First-principles data

Within r2SCAN, Co4Ni3 [Immm, No. 71] is found to have a saturation magnetisation μ_0M_s of 1.50 T and a spin polarisation at the Fermi level of -64 %.

Cs3HgCd2F9 [P-3m1, No. 164] was studied in r2SCAN, where its electron density-of-states effective mass equals 0.46 mₑ, its conduction band effective density of states Nc at 300 K equals 7.9e+18 per cm³, its energy distance from the lowest conduction band to the next equals 2.81 eV, its hole effective mass equals 1.1 mₑ, its hole DOS effective mass equals 7.0 mₑ and its VB effective density of states at 300 K equals 4.7e+20 per cm³.

BaCuP [P-6m2, No. 187] was studied in r2SCAN, where its electron density-of-states effective mass equals 6.6 mₑ, its conduction band effective density of states Nc at 300 K equals 4.3e+20 per cm³, its energy distance from the lowest conduction band to the next equals 1.63 eV, its hole effective mass equals 0.30 mₑ, its hole DOS effective mass equals 0.59 mₑ and its VB effective density of states at 300 K equals 1.1e+19 per cm³.

Ca(XeF2)4(AsF6)2 [P2_1, No. 4] was studied in r2SCAN+rVV10, where its average volume per atom equals 17.2 Å³ per atom.